Computed values

compound & case & theory & remark & change in the ideal tensile strength from the clean boundary's [%] \\
\hline
interstitial B at the Σ5 (210)[001] symmetric tilt grain boundary in fcc Cu & one B atom per 0.14 nm² of boundary, pulled along its normal at 0 K with the lateral lattice held, 30-site bicrystal 3.6 Å across at its narrowest with boundaries 12 Å apart & r2SCAN & not checked against measurements & 12.9 \\